DFT results

According to RPBE//rev-vdW-DF2, the reaction Al(CH3CH(CH2)CH3)2(iPr-amd)* → Al(CH3CH(CH2)CH3)2* + iPr-amd* on Al/Co-terminated CoAl(110) (iPr-amd: N,N'-diisopropylacetamidinate) (remark: the reactant is unbound in this method, so this means little) has an energy barrier for the surface reaction from the adsorbed initial state of 0.02 eV.

According to RPBE//rev-vdW-DF2, the reaction N2* → 2 N* on Rh(111) precovered with 11.9 F per nm² (1.01 nm² cell) (remark: the layer rearranges into a higher form than its reference, and a lower one may exist; the reactant is unbound in this method, so this means little) has an energy barrier for the surface reaction from the adsorbed initial state of 5.21 eV.

According to RPBE//rev-vdW-DF2, breakdown of CNH already adsorbed on molybdenum (110) into NH* and adsorbed C has an energy barrier for the surface reaction from the adsorbed initial state of 0.96 eV.

At the r²SCAN+rVV10//rev-vdW-DF2 level, NH3* dissociation to NH2* and H* on the Ir(111) surface with 1.9 preadsorbed EtCp ligands per nm² (1.61 nm² cell) (remark: the same calculation in rev-vdW-DF2 missed its lab check on clean surfaces' barriers) shows an energy barrier for the surface reaction from the adsorbed initial state of 1.24 eV and a transition-state energy relative to the separately adsorbed products of 0.91 eV.

According to RPBE//rev-vdW-DF2, the reaction Ir(acac)(CO)2* → Ir(CH3C(O)CHC(CH2)O)(CO)2* + H* on Si-terminated IrSi(011) (axes b < a < c) (acac: acetylacetonate) has an energy barrier for the surface reaction from the adsorbed initial state of 0.62 eV and a transition-state level on the energy profile, with the gas-phase reactant as zero of -0.06 eV.

According to rev-vdW-DF2, *WO2Cl2 → *WOCl2 + *O over W(110) (remark: this method missed its lab check; a pose with a barely broken bond is lower; the saddle has no imaginary mode on a rigid slab; it probably has a faster way to split; further bonds break past the saddle) has an energy barrier for the surface reaction from the adsorbed initial state of 0.28 eV.

According to r²SCAN+rVV10//rev-vdW-DF2, the reaction AlH2Cl(a) → AlHCl(a) + H(a) on Al-terminated γ-TiAl(110) (remark: the same calculation in rev-vdW-DF2 missed its lab check; a bond is so stretched that an adsorbate may be little more than its pieces; the slab's lower magnetic state isn't used) has an energy barrier for the surface reaction from the adsorbed initial state of 0.14 eV.

At the RPBE//rev-vdW-DF2 level, the dissociation of adsorbed CH3CHCH2 into adsorbed CH2CHCH2 and H on the Al/Ni-terminated NiAl(110) surface (remark: the reactant is unbound in this method, so this means little) shows an energy barrier for the surface reaction from the adsorbed initial state of 1.15 eV.